Pt2SeS3 (space group P-3m1) was studied in r2SCAN+D3(BJ), where its PtSe<sub>2</sub>–PtS<sub>2</sub> mixing energy (P-3m1 endmembers as reference) equals 2.962 meV atom⁻¹.
Within RPA@r2SCAN, PtSeS (space group No. 156) is found to have a PtSe<sub>2</sub>–PtS<sub>2</sub> mixing energy (P-3m1 endmembers as reference) of 10.48 meV atom⁻¹.